| Compound | Space group | Case | Functional | Remark | Result | experiment |
|---|---|---|---|---|---|---|
| K1 Na1 Po1 | No. 129 | - | HSE06 | - | volumetric mass density 3.976 g cm⁻³; avg. NN distance rNN 3.354 Å; cell parameter a 5.156 Å; c lattice constant 8.516 Å; mean distance d_avg of the 9 nearest atoms from the K site 3.834 Å | - |
| VWMoPd | P4/nmm | - | r2SCAN | - | volumetric mass density 12.13 g cm⁻³; avg. NN distance rNN 2.666 Å | - |
| Pb4 S1 Se1 Te2 | No. 74 | ordered Imma structure with 62% unlike-atom pairs | HSE06 | - | volumetric mass density 7.901 g cm⁻³; avg. NN distance rNN 3.121 Å; cell parameter a 8.924 Å; lattice parameter b 12.62 Å; c lattice constant 8.925 Å | - |
| C2H5F6N2As | No. 14 | - | r2SCAN+D3(BJ) | - | volumetric mass density 2.522 g cm⁻³; avg. NN distance rNN 1.365 Å; cell parameter a 7.344 Å; lattice parameter b 9.216 Å; c lattice constant 9.744 Å; β (conventional cell) 100.8 degrees | - |
| simple cubic Si | - | (001) in-plane biaxial strain of +1.5% | PBEsol | doubtful: the k-mesh, or the interpolation on it, may be too coarse | volumetric mass density 2.844 g cm⁻³; avg. NN distance rNN 2.512 Å; shortest Si–X distance (X in the first shell) 2.512 Å; out-of-plane strain ε⊥ for the (001) orientation -0.216 % | unstrained Si (diamond type, Fd-3m): density = 2.33 g/cm³ |
| B1 Ga5 In1 Sb7 | No. 160 | - | r2SCAN | - | volumetric mass density 5.573 g cm⁻³; avg. NN distance rNN 2.592 Å; cell parameter a 4.297 Å; c lattice constant 74.17 Å; avg. 1NN shell distance (Sb site) 2.639 Å | - |
| Sr2ZrHfO6 | Fm-3m | - | r2SCAN | - | volumetric mass density 6.363 g cm⁻³; avg. NN distance rNN 2.233 Å; cell parameter a 8.265 Å; mean distance d_avg of the 6 nearest atoms from the Hf site 2.059 Å | - |
| B2 Pt3 Yb1 | No. 191 | - | r2SCAN | - | volumetric mass density 15.66 g cm⁻³; cell parameter a 5.399 Å | - |